{"compound": "WMo5N6", "space_group": "R32", "system": "neutral vacant tungsten site, supercell of 48 atoms", "method": "r2SCAN+SOC", "electronic DOS in a window of about ±0.4 eV centered on the Fermi energy [states/eV per atom]": 0.489}
{"compound": "Y2RhPd", "space_group": "P4/mmm", "system": "platinum dopant on a palladium site, on 1 of 8 sublattice sites", "method": "r2SCAN", "cell length a [Å]": 3.443, "length of lattice vector c [Å]": 6.968, "average of the 8 shortest interatomic distances from the doping site [Å]": 3.008, "ΔV_atom/V_atom [%]": -0.121}